DFT results

crystal	case	method	remark	result
film of tetragonal LaOF(100) on tetragonal AlInP2(100) [zincblende (110)]	-	r2SCAN+rVV10 with HSE06 band edges	-	E_v(film) - E_v(substrate) -2.82 eV; E_c(film) - E_c(substrate) 1.39 eV
cubic Pt(111) on top of hexagonal Si3N4(0001)	-	r2SCAN+rVV10 with HSE06 band edges	this method failed a lab check: a barrier's change between two metals on one substrate	electron injection barrier 4.65 eV; hole injection barrier 1.14 eV
LiCl(110)–TiAl(101) interface	-	r2SCAN+rVV10	this method failed a lab check: a work of adhesion's change between two substrates	reversible work per unit area to separate the interface into two free surfaces 0.90 J m-2; work of adhesion (capped at twice the metal surface energy) 0.90 J m-2; Young–Dupré contact angle 124 °
hexagonal MoTe2(0001)/rhombohedral NaYS2(0001) interface	-	r2SCAN+rVV10	-	work per unit area to separate the interface into two free surfaces 0.27 J m-2; minimum atom–atom distance between film and substrate 3.08 Å; potential step due to the interface dipole 0.69 eV
In_Si at the NiSi(101)/Si(111) interface	1.95 × 10¹⁴ atoms per square centimeter	r²SCAN	an idealized interface; this method failed its lab check	electron injection barrier at the contact 0.49 eV; valence-band Schottky barrier 0.29 eV
hexagonal Ti5Si3(10-11) on top of rhombohedral Ag3AsSe3(11-20)	-	r2SCAN+rVV10 with HSE06 band edges	this method failed a lab check: a barrier's change between two metals on one substrate	electron injection barrier 1.01 eV; hole injection barrier 0.34 eV
orthorhombic Pd3S(001)/tetragonal Sr3Ti2O7(001) interface	-	r2SCAN+rVV10	this method failed a lab check: work of separation	work per unit area to separate the interface into two free surfaces 1.14 J m-2
film of hexagonal BeO(11-20) on rhombohedral GeTe(11-20)	-	r2SCAN+rVV10 with HSE06 band edges	-	E_v(film) - E_v(substrate) -3.74 eV; E_c(film) - E_c(substrate) 5.15 eV
Al(111) on Sn-ended SrSnO3(010) (orthorhombic perovskite structure)	-	r2SCAN+rVV10	this method failed its lab check	reversible work per unit area to separate the interface into two free surfaces 2.05 J m-2; work of adhesion (capped at twice the metal surface energy) 2.05 J m-2; Young–Dupré contact angle 6 °
orthorhombic Cr3C(011) on top of orthorhombic Sc2Se3(001)	-	r2SCAN+rVV10 with HSE06 band edges	this method failed a lab check: a barrier's change between two metals on one substrate	electron injection barrier 0.25 eV; hole injection barrier 1.00 eV
NbIr contact to InGaP2(110)	-	r2SCAN with HSE06 band edges	this method failed its lab check	electron injection barrier 0.46 eV; hole injection barrier 1.27 eV
Ru(0001) on OsB2(110) (ruthenium diboride structure)	-	r2SCAN+rVV10	-	interface distance d_int 1.78 Å